We ran r²SCAN on LuOsB<sub>4</sub> (space group Pbam, no. 55) and found that its stiffness coefficient c<sub>44</sub> is 166 GPa, its stiffness coefficient c<sub>55</sub> is 178 GPa and its stiffness coefficient c<sub>66</sub> is 232 GPa.
We ran r2SCAN+rVV10 on BaGa<sub>2</sub>GeSe<sub>6</sub> (space group P1, no. 1) and found that its stiffness coefficient c<sub>11</sub> is 69.3 GPa, its stiffness coefficient c<sub>12</sub> is 19.4 GPa, its stiffness coefficient c<sub>13</sub> is 12.3 GPa, its stiffness coefficient c<sub>22</sub> is 64.5 GPa, its stiffness coefficient c<sub>23</sub> is 21.0 GPa and its stiffness coefficient c<sub>33</sub> is 67.4 GPa.
We ran r²SCAN on Pt2In2O7 (space group Fd-3m) and found that its stiffness coefficient c<sub>11</sub> is 379 GPa, its stiffness coefficient c<sub>12</sub> is 144 GPa and its stiffness coefficient c<sub>44</sub> is 105 GPa.
We ran r²SCAN on Zn<sub>2</sub>Sn<sub>2</sub>As<sub>3</sub>N (space group C2, no. 5) and found that its stiffness coefficient c<sub>11</sub> is 129 GPa, its stiffness coefficient c<sub>12</sub> is 57.9 GPa, its stiffness coefficient c<sub>13</sub> is 41.1 GPa, its stiffness coefficient c<sub>22</sub> is 111 GPa, its stiffness coefficient c<sub>23</sub> is 57.8 GPa and its stiffness coefficient c<sub>33</sub> is 125 GPa.
When LaRhPtAl<sub>2</sub> (space group P4/nmm, no. 129) is calculated with r²SCAN, the stiffness coefficient c<sub>11</sub> is 176 GPa, the stiffness coefficient c<sub>12</sub> is 107 GPa, the stiffness coefficient c<sub>13</sub> is 94.0 GPa, the stiffness coefficient c<sub>33</sub> is 180 GPa, the stiffness coefficient c<sub>44</sub> is 36.9 GPa and the stiffness coefficient c<sub>66</sub> is 38.7 GPa.
When NbRhP (space group Pnma, no. 62) is calculated with r²SCAN, the stiffness coefficient c<sub>44</sub> is 98.8 GPa, the stiffness coefficient c<sub>55</sub> is 84.2 GPa and the stiffness coefficient c<sub>66</sub> is 126 GPa.
We ran r²SCAN on La3Ir4Al7 (space group C2/m) and found that its stiffness coefficient c<sub>46</sub> is 5.5 GPa.
We ran r²SCAN on Pd<sub>6</sub>SbTe<sub>2</sub> (space group I4mm, no. 107) and found that its stiffness coefficient c<sub>11</sub> is 134 GPa, its stiffness coefficient c<sub>12</sub> is 67.1 GPa, its stiffness coefficient c<sub>13</sub> is 92.3 GPa, its stiffness coefficient c<sub>33</sub> is 149 GPa, its stiffness coefficient c<sub>44</sub> is 28.2 GPa and its stiffness coefficient c<sub>66</sub> is 18.9 GPa.
We ran r²SCAN on MgThN2 (space group Pnma) and found that its stiffness coefficient c<sub>44</sub> is 58.6 GPa, its stiffness coefficient c<sub>55</sub> is 63.4 GPa and its stiffness coefficient c<sub>66</sub> is 72.8 GPa.
We ran r²SCAN on Zr<sub>2</sub>Ir<sub>3</sub>Al (space group P6<sub>3</sub>/mmc, no. 194) and found that its stiffness coefficient c<sub>11</sub> is 409 GPa, its stiffness coefficient c<sub>12</sub> is 126 GPa, its stiffness coefficient c<sub>13</sub> is 137 GPa, its stiffness coefficient c<sub>33</sub> is 361 GPa and its stiffness coefficient c<sub>44</sub> is 39.8 GPa.
When Y<sub>2</sub>(SeO<sub>3</sub>)<sub>3</sub> (space group P-1, no. 2) is calculated with r²SCAN, the stiffness coefficient c<sub>11</sub> is 151 GPa, the stiffness coefficient c<sub>12</sub> is 17.2 GPa, the stiffness coefficient c<sub>13</sub> is 10.0 GPa, the stiffness coefficient c<sub>22</sub> is 80.6 GPa, the stiffness coefficient c<sub>23</sub> is 33.1 GPa and the stiffness coefficient c<sub>33</sub> is 97.8 GPa.
We ran r2SCAN+rVV10 on Sn<sub>4</sub>TeS<sub>3</sub> (space group Pm, no. 6) and found that its stiffness coefficient c<sub>46</sub> is -1.2 GPa.
We ran r2SCAN+U on NiIn<sub>2</sub>GeO<sub>6</sub> (space group R3, no. 146) and found that its stiffness coefficient c<sub>11</sub> is 335 GPa, its stiffness coefficient c<sub>12</sub> is 160 GPa, its stiffness coefficient c<sub>13</sub> is 107 GPa, its stiffness coefficient c<sub>33</sub> is 234 GPa, its stiffness coefficient c<sub>44</sub> is 77.3 GPa and its stiffness coefficient c<sub>14</sub> is 9.5 GPa.
We ran r²SCAN on Sc<sub>2</sub>MgNb (space group Cmmm, no. 65) and found that its stiffness coefficient c<sub>11</sub> is 72.8 GPa, its stiffness coefficient c<sub>12</sub> is 63.3 GPa, its stiffness coefficient c<sub>13</sub> is 55.8 GPa, its stiffness coefficient c<sub>22</sub> is 94.4 GPa, its stiffness coefficient c<sub>23</sub> is 39.4 GPa and its stiffness coefficient c<sub>33</sub> is 98.2 GPa.
We ran r2SCAN+rVV10 on RbBi<sub>2</sub>Br<sub>7</sub> (space group P-1, no. 2) and found that its stiffness coefficient c<sub>44</sub> is 6.8 GPa, its stiffness coefficient c<sub>55</sub> is 6.0 GPa, its stiffness coefficient c<sub>66</sub> is 6.1 GPa, its stiffness coefficient c<sub>14</sub> is 1.2 GPa, its stiffness coefficient c<sub>15</sub> is -0.4 GPa and its stiffness coefficient c<sub>16</sub> is 0.9 GPa.
We ran r²SCAN on Ag<sub>3</sub>Mg<sub>4</sub>Mo<sub>6</sub>O<sub>24</sub> (space group P-1, no. 2) and found that its stiffness coefficient c<sub>11</sub> is 132 GPa, its stiffness coefficient c<sub>12</sub> is 41.2 GPa, its stiffness coefficient c<sub>13</sub> is 47.0 GPa, its stiffness coefficient c<sub>22</sub> is 90.8 GPa, its stiffness coefficient c<sub>23</sub> is 56.8 GPa and its stiffness coefficient c<sub>33</sub> is 103 GPa.
We ran r²SCAN on BaAg<sub>3</sub>Al (space group Cmcm, no. 63) and found that its stiffness coefficient c<sub>44</sub> is 7.0 GPa, its stiffness coefficient c<sub>55</sub> is 21.2 GPa and its stiffness coefficient c<sub>66</sub> is 29.0 GPa.
We ran r²SCAN on SrGe2B2O8 (space group Pnma) and found that its stiffness coefficient c<sub>44</sub> is 53.0 GPa, its stiffness coefficient c<sub>55</sub> is 65.9 GPa and its stiffness coefficient c<sub>66</sub> is 45.0 GPa.
We ran r2SCAN+rVV10 on Mn<sub>3</sub>Sb<sub>4</sub>(N<sub>2</sub>H<sub>4</sub>)<sub>2</sub>(OH)<sub>2</sub>S<sub>8</sub> (space group P-1, no. 2) and found that its stiffness coefficient c<sub>24</sub> is -1.4 GPa, its stiffness coefficient c<sub>25</sub> is -1.3 GPa, its stiffness coefficient c<sub>26</sub> is 2.6 GPa, its stiffness coefficient c<sub>34</sub> is 2.8 GPa, its stiffness coefficient c<sub>35</sub> is -5.0 GPa and its stiffness coefficient c<sub>36</sub> is 2.7 GPa.
We ran r2SCAN+rVV10 on Sr<sub>6</sub>CuBi<sub>2</sub> (space group P-62m, no. 189) and found that its stiffness coefficient c<sub>11</sub> is 48.8 GPa, its stiffness coefficient c<sub>12</sub> is 17.7 GPa, its stiffness coefficient c<sub>13</sub> is 16.5 GPa, its stiffness coefficient c<sub>33</sub> is 45.2 GPa and its stiffness coefficient c<sub>44</sub> is 19.7 GPa.
We ran r²SCAN on Ru<sub>2</sub>Rh<sub>3</sub>Pt<sub>2</sub> (space group C2/m, no. 12) and found that its stiffness coefficient c<sub>44</sub> is 198 GPa, its stiffness coefficient c<sub>55</sub> is 150 GPa, its stiffness coefficient c<sub>66</sub> is 203 GPa, its stiffness coefficient c<sub>15</sub> is -34.5 GPa, its stiffness coefficient c<sub>25</sub> is 0.8 GPa and its stiffness coefficient c<sub>35</sub> is 32.7 GPa.
When FeSi<sub>4</sub>P<sub>4</sub> (space group P1, no. 1) is calculated with r²SCAN, the stiffness coefficient c<sub>11</sub> is 225 GPa, the stiffness coefficient c<sub>12</sub> is 57.8 GPa, the stiffness coefficient c<sub>13</sub> is 77.0 GPa, the stiffness coefficient c<sub>22</sub> is 258 GPa, the stiffness coefficient c<sub>23</sub> is 41.9 GPa and the stiffness coefficient c<sub>33</sub> is 243 GPa.
We ran r2SCAN+rVV10 on Rb2KAlP2 (space group Ibam) and found that its stiffness coefficient c<sub>44</sub> is 10.7 GPa, its stiffness coefficient c<sub>55</sub> is 17.7 GPa and its stiffness coefficient c<sub>66</sub> is 10.4 GPa.
When La<sub>2</sub>NiGa<sub>2</sub> (space group C2/m, no. 12) is calculated with r²SCAN, the stiffness coefficient c<sub>44</sub> is 13.7 GPa, the stiffness coefficient c<sub>55</sub> is 35.7 GPa, the stiffness coefficient c<sub>66</sub> is 9.0 GPa, the stiffness coefficient c<sub>15</sub> is -2.0 GPa, the stiffness coefficient c<sub>25</sub> is -2.1 GPa and the stiffness coefficient c<sub>35</sub> is -10.3 GPa.
We ran r²SCAN on Ti13S24 (space group P-1) and found that its stiffness coefficient c<sub>45</sub> is -5.8 GPa, its stiffness coefficient c<sub>46</sub> is 3.7 GPa and its stiffness coefficient c<sub>56</sub> is 0.4 GPa.
When C9H7NO4Zn (space group C2/c) is calculated with r2SCAN+rVV10, the stiffness coefficient c<sub>11</sub> is 97.1 GPa, the stiffness coefficient c<sub>12</sub> is 46.5 GPa, the stiffness coefficient c<sub>13</sub> is 6.1 GPa, the stiffness coefficient c<sub>22</sub> is 131 GPa, the stiffness coefficient c<sub>23</sub> is 12.6 GPa and the stiffness coefficient c<sub>33</sub> is 40.9 GPa.
We ran r²SCAN on MnSc<sub>2</sub>Se<sub>4</sub> (space group C2/m, no. 12) and found that its stiffness coefficient c<sub>44</sub> is 38.3 GPa, its stiffness coefficient c<sub>55</sub> is 37.3 GPa, its stiffness coefficient c<sub>66</sub> is 21.5 GPa, its stiffness coefficient c<sub>15</sub> is -1.0 GPa, its stiffness coefficient c<sub>25</sub> is 1.1 GPa and its stiffness coefficient c<sub>35</sub> is -0.4 GPa.
When TaZn<sub>2</sub>Al<sub>5</sub> (space group C2/m, no. 12) is calculated with r²SCAN (remark: elastically unstable), the stiffness coefficient c<sub>44</sub> is -41.1 GPa, the stiffness coefficient c<sub>55</sub> is 54.0 GPa, the stiffness coefficient c<sub>66</sub> is 44.0 GPa, the stiffness coefficient c<sub>15</sub> is -38.9 GPa, the stiffness coefficient c<sub>25</sub> is -0.9 GPa and the stiffness coefficient c<sub>35</sub> is -20.0 GPa.
When Hf<sub>2</sub>PtZn (space group Amm2, no. 38) is calculated with r²SCAN, the stiffness coefficient c<sub>11</sub> is 245 GPa, the stiffness coefficient c<sub>12</sub> is 139 GPa, the stiffness coefficient c<sub>13</sub> is 109 GPa, the stiffness coefficient c<sub>22</sub> is 176 GPa, the stiffness coefficient c<sub>23</sub> is 105 GPa and the stiffness coefficient c<sub>33</sub> is 284 GPa.
We ran r2SCAN+U on Mg<sub>6</sub>ZnMnO<sub>8</sub> (space group P4/mmm, no. 123) and found that its stiffness coefficient c<sub>11</sub> is 286 GPa, its stiffness coefficient c<sub>12</sub> is 107 GPa, its stiffness coefficient c<sub>13</sub> is 108 GPa, its stiffness coefficient c<sub>33</sub> is 290 GPa, its stiffness coefficient c<sub>44</sub> is 134 GPa and its stiffness coefficient c<sub>66</sub> is 133 GPa.
When C<sub>2</sub>H<sub>16</sub>N<sub>2</sub>Na<sub>4</sub>O<sub>16</sub>P<sub>4</sub>Zn (space group P-1, no. 2) is calculated with r2SCAN+rVV10, the stiffness coefficient c<sub>44</sub> is 16.4 GPa, the stiffness coefficient c<sub>55</sub> is 24.9 GPa, the stiffness coefficient c<sub>66</sub> is 19.8 GPa, the stiffness coefficient c<sub>14</sub> is -0.5 GPa, the stiffness coefficient c<sub>15</sub> is -8.7 GPa and the stiffness coefficient c<sub>16</sub> is 4.6 GPa.
We ran r²SCAN on CsTm(SeO<sub>3</sub>)Cl<sub>2</sub> (space group P2<sub>1</sub>/c, no. 14) and found that its stiffness coefficient c<sub>44</sub> is 4.5 GPa, its stiffness coefficient c<sub>55</sub> is 7.5 GPa, its stiffness coefficient c<sub>66</sub> is 16.0 GPa, its stiffness coefficient c<sub>15</sub> is 0.4 GPa, its stiffness coefficient c<sub>25</sub> is 1.3 GPa and its stiffness coefficient c<sub>35</sub> is 4.5 GPa.